Simulation summary

Q: What does r2SCAN give for tetragonal (P42/nmc) ZrO2 with Si on 6.25% of the cation sites and Ti on 6.25% of the cation sites (stress-free, one quasi-random Zr28Si2Ti2O64 cell) (remark: not checked against measurements; the tetragonal cell is distorted, and is tetragonal only on average)?
A: The pseudocubic short-axis length is 5.043 Å, the intermediate pseudocubic lattice parameter is 5.064 Å and the longest pseudocubic lattice constant is 5.266 Å.

Task: estimate the r²SCAN+rVV10 result for Sr-doped monoclinic ZrO₂ (P21/c) with Sr on 6.25% of cation sites and charge-compensating vacancies on 3.12% of O sites (epitaxially strained to the (001) plane of the polar phase at 0% biaxial strain, in its own lowest-energy orientation, single Zr₃₀Sr₂O₆₂ SQS) (remark: not checked against measurements).
Answer: pseudocubic short-axis length 5.067 Å, intermediate pseudocubic lattice parameter 5.293 Å and longest pseudocubic lattice constant 5.313 Å

Q: What does LDA give for (Mg, W) co-doped monoclinic ZrO₂ (P21/c) with 3.12% Mg and 3.12% W on the cation sites (relaxed lattice parameters and positions (zero stress), one Zr₃₀MgWO₆₄ SQS, no configurational averaging) (remark: not checked against measurements)?
A: The pseudocubic short-axis length is 5.075 Å, the intermediate pseudocubic lattice parameter is 5.168 Å and the longest pseudocubic lattice constant is 5.230 Å.

Task: estimate the HSE06 result for monoclinic (P21/c) HfO2 with Lu on 6.25% of the cation sites and Ta on 6.25% of the cation sites (stress-free, one quasi-random Hf28Lu2Ta2O64 cell) (remark: not checked against measurements).
Answer: pseudocubic short-axis length 5.131 Å, intermediate pseudocubic lattice parameter 5.177 Å and longest pseudocubic lattice constant 5.306 Å

Q: What does LDA give for Sn:Hf₀.₅Zr₀.₅O₂ in the antipolar Pbca phase, 6.25 cation% Sn (relaxed lattice parameters and positions (zero stress), one Hf₁₅Zr₁₅Sn₂O₆₄ SQS, no configurational averaging) (remark: not checked against measurements)?
A: The pseudocubic short-axis length is 4.968 Å, the intermediate pseudocubic lattice parameter is 5.017 Å and the longest pseudocubic lattice constant is 5.192 Å.

Task: estimate the PBEsol result for Gd,Ge-codoped t-ZrO₂ (P42/nmc) with 12.5% Gd and 6.25% Ge on the cation sublattice and 3.12% of O sites vacant for charge compensation (relaxed lattice parameters and positions (zero stress), one Zr₂₆Gd₄Ge₂O₆₂ SQS, no configurational averaging) (remark: not checked against measurements).
Answer: pseudocubic short-axis length 5.097 Å, intermediate pseudocubic lattice parameter 5.140 Å and longest pseudocubic lattice constant 5.151 Å

Task: estimate the LDA result for centrosymmetric orthorhombic (Pbcn) Hf₀.₅Zr₀.₅O₂ with Sc dopants on 6.25% and Ta dopants on 6.25% of the metal sites (relaxed lattice parameters and positions (zero stress), one Hf₁₄Zr₁₄Sc₂Ta₂O₆₄ SQS, no configurational averaging) (remark: not checked against measurements).
Answer: pseudocubic short-axis length 4.921 Å, intermediate pseudocubic lattice parameter 5.126 Å and longest pseudocubic lattice constant 5.586 Å

Task: estimate the HSE06 result for Si:HfO₂, tetragonal P42/nmc, 6.25% cation-site substitution, dopants ordered into adjacent cation planes in turn perpendicular to the polar-phase b axis (no applied stress or strain, modeled with a Hf₃₀Si₂O₆₄ cell) (remark: not checked against measurements; the tetragonal cell is distorted, and is tetragonal only on average).
Answer: pseudocubic short-axis length 5.040 Å, intermediate pseudocubic lattice parameter 5.079 Å and longest pseudocubic lattice constant 5.220 Å

Task: estimate the HSE06 result for t-ZrO₂:Mn (P42/nmc) with 3.12% Mn on the cation sublattice and 1.56% charge-compensating V_O on the O sublattice (relaxed lattice parameters and positions (zero stress), one Zr₃₁MnO₆₃ SQS, no configurational averaging) (remark: not checked against measurements).
Answer: pseudocubic short-axis length 5.078 Å, intermediate pseudocubic lattice parameter 5.078 Å and longest pseudocubic lattice constant 5.189 Å

Task: estimate the PBEsol result for monoclinic (P21/c) HfO2 with Fe on 6.25% of the cation sites and compensating vacancies on 1.56% of the O sites (stress-free, one quasi-random Hf30Fe2O63 cell) (remark: not checked against measurements).
Answer: pseudocubic short-axis length 5.097 Å, intermediate pseudocubic lattice parameter 5.154 Å and longest pseudocubic lattice constant 5.272 Å

Q: What does HSE06 give for Fe-doped monoclinic Hf₀.₅Zr₀.₅O₂ (P21/c) with Fe on 18.8% of cation sites and charge-compensating vacancies on 4.69% of O sites (relaxed lattice parameters and positions (zero stress), one Hf₁₃Zr₁₃Fe₆O₆₁ SQS, no configurational averaging) (remark: not checked against measurements; an electronic state is unsure)?
A: The pseudocubic short-axis length is 5.130 Å, the intermediate pseudocubic lattice parameter is 5.132 Å and the longest pseudocubic lattice constant is 5.294 Å.

Q: What does PBEsol give for antipolar orthorhombic (Pbca) ZrO2 with La on 3.12% of the cation sites, Y on 3.12% of the cation sites and compensating vacancies on 1.56% of the O sites (stress-free, one quasi-random Zr30LaYO63 cell) (remark: not checked against measurements)?
A: The pseudocubic short-axis length is 5.040 Å, the intermediate pseudocubic lattice parameter is 5.105 Å and the longest pseudocubic lattice constant is 5.266 Å.

Q: What does PBEsol give for Al:ZrO₂ in the antipolar Pbca phase, 6.25 cation% Al, with compensating V_O on 1.56% of O sites (epitaxially strained to the (001) plane of the polar phase at +1% biaxial strain, in its own lowest-energy orientation, single Zr₃₀Al₂O₆₃ SQS) (remark: not checked against measurements)?
A: The pseudocubic short-axis length is 4.968 Å, the intermediate pseudocubic lattice parameter is 5.084 Å and the longest pseudocubic lattice constant is 5.293 Å.

Q: What does r²SCAN+rVV10 give for antipolar orthorhombic (Pbca) ZrO2 with Lu on 3.12% of the cation sites and Ta on 3.12% of the cation sites (stress-free, one quasi-random Zr30LuTaO64 cell) (remark: not checked against measurements)?
A: The pseudocubic short-axis length is 5.032 Å, the intermediate pseudocubic lattice parameter is 5.084 Å and the longest pseudocubic lattice constant is 5.259 Å.

Task: estimate the PBEsol result for the polar Pca2₁ phase of Hf₀.₅Zr₀.₅O₂ with 6.25 cat.% Ga and compensating vacancies on 1.56% of O sites (epitaxially strained to the (001) plane of the polar phase at -3% biaxial strain, in its own lowest-energy orientation, single Hf₁₅Zr₁₅Ga₂O₆₃ SQS) (remark: not checked against measurements).
Answer: pseudocubic short-axis length 4.872 Å, intermediate pseudocubic lattice parameter 5.078 Å and longest pseudocubic lattice constant 5.294 Å

Q: What does PBEsol give for vacancy-containing HfO₂, antipolar o-phase (Pbca), 4.69% of O lattice sites unoccupied without compensation (no applied stress or strain, modeled with a Hf₃₂O₆₁ cell) (remark: not checked against measurements)?
A: The pseudocubic short-axis length is 4.985 Å, the intermediate pseudocubic lattice parameter is 5.015 Å and the longest pseudocubic lattice constant is 5.221 Å.